Task: estimate the r²SCAN+rVV10 result for the (112) surface of Ta4SiAs3 (Pmm2).
Answer: surface energy 2.2 J/m²

Task: estimate the r2SCAN result for the (110) surface of MgNb2O6 (Pbcn).
Answer: surface energy 1.1 J/m²

Task: estimate the r2SCAN result for a (10-11)-oriented BaCa2O3 surface (#164).
Answer: surface energy 0.6 J/m²

Task: estimate the r2SCAN result for a (211)-oriented antifluorite potassium oxide surface.
Answer: surface energy 0.4 J/m²

Q: What does r2SCAN give for the (101) surface of Mg4CdS5 (I-4m2)?
A: The surface energy is 0.7 J/m².

Q: What does r²SCAN+rVV10 give for the (151) surface of SF4 (Fdd2)?
A: The surface energy is 0.1 J/m².

Task: estimate the PBEsol result for a (001)-oriented Zr3RuC surface (#123).
Answer: surface energy 2.2 J/m²

Q: What does r²SCAN+rVV10 give for the (0001) surface of In3Te4 (R-3m)?
A: The surface energy is 0.1 J/m².